Calculated properties

## Ag$_2$F$_5$ (C2/c, #15)
r²SCAN results
heat of formation: -1.2 eV/atom